DFT results

| Compound | Case | Functional | Remark | Result |
|---|---|---|---|---|
| low-density a-InGaZnO₄ model with ρ = 4.75 g·cm⁻³ | In atom (with a share of the trapped electrons; neighbours O at 2.14, 2.16 and 2.19 Å; nearest metal Zn at 2.57 Å; 2.28 Å from the defect) at an O vacancy (charge 0; the missing O was bonded to 1 In, 1 Ga and 2 Zn; nearest metals Zn at 2.1 Å, Ga at 2.2 Å, In at 2.3 Å, Zn at 2.4 Å and Zn at 3.0 Å) | HSE06 ΔSCF on r²SCAN geometries | not checked against measurements; a learned potential made the glass | indium 3d core-level binding energy minus its mean value in the film without defects -0.65 eV |
| a-In–Ga–Zn–O with cation ratio In:Ga:Zn = 2:1:2 | O atom (neighbours Ga at 1.82 Å (which has 4 O), Zn at 2.01 Å (4 O), In at 2.08 Å (4 O); 2.77 Å from the defect) at an O vacancy (charge +2; the missing O was bonded to 1 Ga and 3 Zn; nearest metals Ga at 2.1 Å, Zn at 2.2 Å, Zn at 2.3 Å, Zn at 2.7 Å and Zn at 3.2 Å) | r²SCAN ΔSCF | not checked against measurements; a learned potential made the glass; includes a lasting rearrangement of the glass; without the cell's charged background, about 0.2 eV higher per unit of positive charge | oxygen 1s core-level binding energy minus its mean value in the film without defects 0.55 eV |
| Al₂O₃ on the In-terminated (001) face of InAs | model's only O atom bonded to three Al and one In in the amorphous Al2O3 in a stack | PBEsol on HSE06 geometries | atoms' shifts narrowly missed their lab check; one small model of the interface | O 1s binding energy shift without final-state screening, with zero at the mean line inside the amorphous Al₂O₃ film -0.09 eV |
| intact Si–O bond near the amorphous La₂O₃/amorphous SiO₂ interface | 2.7 Å into the amorphous SiO2 from interface 1, total charge 0, reaction: Si-O + a free H atom → Si• + H-O | HISS | one path at one site in one model; an end point may not be fully relaxed; may include a change elsewhere in the stack; more than one step, with one saddle converged; not checked against measurements | activation barrier in the forward direction 0.08 eV |
| CH₃CHCH₂* ⟶ CH₃CHCH* + H* at the Si-terminated (011) facet of IrSi (lattice constants b < a < c) | - | rev-vdW-DF2 | not checked against measurements | reaction energy with each species adsorbed separately 0.19 eV |
| a-In–Ga–Zn–O with cation ratio In:Ga:Zn = 3:2:1 | O atom (bonded to 2 In and 2 Ga; 3.46 Å from the defect) at interstitial H (charge +1; as a hydroxyl; nearest metals In at 2.5 Å, In at 2.7 Å, In at 2.7 Å, In at 2.9 Å and Ga at 2.9 Å) | HSE06 on r²SCAN geometries | such values missed their lab check; a learned potential made the glass | ¹⁷O quadrupolar coupling constant C_Q 3.94 MHz |
| otherwise H-covered Si(001)-(2×1) with SB steps (rebonded) | reaction Si3H8(g) → SiH(SiH3)2* + H* (dissociative adsorption) at the two atoms of the upper terrace's last dimer (bare Si and bare Si), 4.73 nm² cell | HSE06-D3(BJ)//r²SCAN+rVV10 | r2SCAN+rVV10 missed its lab check on barriers | activation barrier relative to the adsorbed state 0.23 eV; energy of the transition state above the separated reactants -0.47 eV; energy barrier of the reverse step 2.25 eV; overall kinetic barrier (largest cumulative energy climb between any state and a later one) 0.23 eV |
| amorphous Ga-Zn mixed oxide with a molar Ga-to-Zn ratio of 5:1 | O atom (bonded to 3 Ga and 1 Zn at 1.83 to 2.24 Å), defect-free, quenched sample 1 | r²SCAN with semicore states | such values missed their lab check; a learned potential made the glass; the sign means little, as η is near 1 | ¹⁷O quadrupolar coupling constant C_Q 4.04 MHz |
| N_O in amorphous In-Ga-Zn-O (In:Ga:Zn = 5:1:6) | at an O site originally bonded to Zn at 2.02 Å, In at 2.14 Å, Zn at 2.24 Å, In at 2.36 Å, Fermi level at the conduction band minimum, against ½N2 and ½O2 | HSE06 (relaxed in HSE06) | a learned potential made the glass; not checked against measurements, and a related check on crystals missed; one site in one model | formation energy at charge +1 4.65 eV; formation energy at charge 0 4.65 eV; formation energy at charge -1 4.12 eV |
| a-HfO₂ (6.7 OH/nm²) | F atom (bonded to C; one of 2 alike) of intact adsorbed CHF3, coverage 0.84 per nm² | r²SCAN ΔSCF on r²SCAN+rVV10 geometries | its lab check passed, but had no case like this; one small patch, and a learned potential made the glass | F 1s core-electron binding energy (CEBE) from the adsorbate-free substrate's vacuum level on a scale anchored to one measured line 693.36 eV |
| gas-phase fragmentation pathway [BrF]⁺ → [F]⁺ + Br | - | ωB97M-V//ωB97X-D3(BJ) | not checked against measurements | ΔE_diss(0 K) 8.33 eV |
| TaF₅* + SiH₃* -> TaF₄* + SiH₃F* on Si-terminated TaSi₂ (101̄2) | - | harmonic transition-state theory on RPBE//rev-vdW-DF2 | the saddle is only one stage's, and another may be higher; DFT didn't follow the whole path | log10(k_f/s⁻¹) at 200 °C, per site at unit coverages 3.1; log10(k_f/s⁻¹) at 300 °C, per site at unit coverages 4.6; log10(k_f/s⁻¹) at 400 °C, per site at unit coverages 5.7; log10 of the backward rate constant in site⁻¹ s⁻¹ at 300 °C and unit coverages 3.4 |